Simulation summary

## SnGe (space group No. 164), at p = 2 GPa
r2SCAN meta-GGA results
basal-plane ρλ: 43.83 10⁻¹⁶ Ω m²
ρ_0 × λ (∥ c): 84.17 10⁻¹⁶ Ω m²

## Y2NiAuC (space group No. 123), constrained to the Y2NiCuC lattice
r2SCAN meta-GGA results
basal-plane ρλ: 15.96 10⁻¹⁶ Ω m²
ρ_0 × λ (∥ c): 7.490 10⁻¹⁶ Ω m²

## Au2SnInSb (space group No. 156)
DFT (PBEsol) results
basal-plane ρλ: 10.13 10⁻¹⁶ Ω m²
ρ_0 × λ (∥ c): 9.928 10⁻¹⁶ Ω m²
Poisson's ratio ν_H in the Hill approximation: 0.457
speed of sound (longitudinal, polycrystalline): 2.828 km/s
shear sound speed (polycrystalline): 0.794 km/s
Debye temperature Θ_D from the average sound velocity: 93.61 K

## Sn2AsSe (space group No. 166), constrained to the Sn2AsTe lattice
r2SCAN meta-GGA results
basal-plane ρλ: 11.53 10⁻¹⁶ Ω m²
ρ_0 × λ (∥ c): 14.49 10⁻¹⁶ Ω m²

## ZnAg (space group No. 166)
DFT (PBEsol) results
basal-plane ρλ: 8.646 10⁻¹⁶ Ω m²
ρ_0 × λ (∥ c): 8.117 10⁻¹⁶ Ω m²

## α-Ta, (111)-plane biaxial strain: -1.5%
r²SCAN+SOC results
basal-plane ρλ: 4.318 10⁻¹⁶ Ω m²
ρ_0 × λ (∥ c): 4.206 10⁻¹⁶ Ω m²
strain energy E_s: 8.156 meV atom⁻¹
average in-plane stress (σ_xx + σ_yy)/2 (tensile > 0): -4.766 GPa

## ScZr2Si (space group I-4m2), on the lattice of ScZr2Al
r2SCAN meta-GGA results
basal-plane ρλ: 11.11 10⁻¹⁶ Ω m²
ρ_0 × λ (∥ c): 20.46 10⁻¹⁶ Ω m²

## TaNbVN3 (space group No. 174)
DFT (PBEsol) results
basal-plane ρλ: 25.08 10⁻¹⁶ Ω m²
ρ_0 × λ (∥ c): 28.90 10⁻¹⁶ Ω m²
Poisson's ratio ν_H in the Hill approximation: 0.259
speed of sound (longitudinal, polycrystalline): 7.444 km/s
shear sound speed (polycrystalline): 4.244 km/s
Debye temperature Θ_D from the average sound velocity: 641.9 K